{"compound": "ordered Ga0.5Al0.5N", "space_group": "P3m1, #156", "system": "using the InAlN2 cell parameters", "method": "GW (G0W0@PBEsol)", "theoretical min. direct gap [eV]": 2.771}
{"compound": "P2Se5", "space_group": "Fdd2, #43", "system": "(100)-plane biaxial strain: +1.2%", "method": "HSE06", "theoretical min. direct gap [eV]": 1.327}
{"compound": "SnSi3Ge4", "space_group": "I-42m", "system": "+3.6% shear strain between [001] and [110]", "method": "r2SCAN", "theoretical min. direct gap [eV]": 0.695}
{"compound": "SrHfTa2O8", "space_group": "Cm, #8", "system": "(001)-plane biaxial strain: +0.75%", "method": "PBEsol", "theoretical min. direct gap [eV]": 3.473}